Computed values

Calculations on Au migration by the vacancy mechanism in TiAl3 (space group I4/mmm) (on Al's site, paired with a vacancy of Al) with DFT (r2SCAN) yield a q_Bader(Au) at the transition state of -1.85 e, a transition-state gold magnetic moment of 0.0 μ_B, a V_rel (saddle point) of -0.1 Å^3, a shortest Au-Al interatomic distance at the saddle point of 2.60 Å and a shortest Au-Ti interatomic distance at the saddle point of 2.68 Å. Calculations on one gold atom on an unsupported 1H-WS2 monolayer with two neighbouring sulfur vacancies on the upper side (where it lands from above) with r²SCAN+rVV10 yield an electrons lost by Au according to Bader charge analysis of -0.27 e, a m_Hirshfeld(Au) of 0.07 μ_B, a total spin moment of the cell of 1 μ_B and a minimum Au–W separation of 2.69 Å.